## beta-indium monoselenide, manganese substituting for indium (Mn(In)), substituted fraction x = 1/16
r2SCAN+D3(BJ) results
lattice constant a: 4.032 Å
lattice constant c: 16.78 Å
mean distance from the doped site to its 4 nearest neighbours: 2.558 Å
change in volume per atom: -0.892 %